{"compound": "triclinic BaSr₃Bi₄O₁₂", "space_group": "P1", "system": "holes", "method": "r²SCAN+SOC", "remark": "The undoped crystal's own electrons and holes change the coefficient by 10 μV/K or more up to 10¹⁸ per cm³ at 600 K and up to 10¹⁹ at 900 K, and the second set's often at heavier doping and lower temperature too. Those values, of which some even have their sign reversed, hang on the gap, and on giving electrons and holes the same relaxation time. r2SCAN usually makes a gap too narrow. HSE06 gives these bands a gap of 0.96 eV", "thermoelectric power (TEP) at 300 K with doping of 1e+18 per cubic centimetre [μV K⁻¹]": 616, "thermoelectric power (TEP) at 300 K with doping of 1e+19 per cubic centimetre [μV K⁻¹]": 418, "thermoelectric power (TEP) at 300 K with doping of 1e+20 per cubic centimetre [μV K⁻¹]": 228, "thermoelectric power (TEP) at 300 K with doping of 1e+21 per cubic centimetre [μV K⁻¹]": 82}
{"compound": "monoclinic CsAuCl₄", "space_group": "C2/c", "system": "electrons as charge carriers", "method": "r²SCAN+SOC", "thermoelectric power (TEP) at 300 K with doping of 1e+18 per cubic centimetre [μV K⁻¹]": -698, "thermoelectric power (TEP) at 300 K with doping of 1e+19 per cubic centimetre [μV K⁻¹]": -500, "thermoelectric power (TEP) at 300 K with doping of 1e+20 per cubic centimetre [μV K⁻¹]": -302, "thermoelectric power (TEP) at 300 K with doping of 1e+21 per cubic centimetre [μV K⁻¹]": -104}